Be4S2Se3Zn (space group Imm2) by PBEsol -> mean electron mass 0.45 m_e
CaSiN2 (space group I-42d) by r2SCAN -> mean electron mass 1.33 m_e
K3SSc3Se2Te3 (space group Cm) by PBEsol (remark: doubtful) -> mean electron mass 0.62 m_e
K2TiTeO6 (space group Fm-3m) by r2SCAN -> mean electron mass 0.44 m_e